DFT results

| Crystal | Space group | System | Functional | Remark | Substitution energy [eV] |
|---|---|---|---|---|---|
| ScLaC | Pmmn | Y_La defect, 1-in-12 replacement | AM05 | doubtful: it includes the strain energy of another functional's geometry | -0.2 |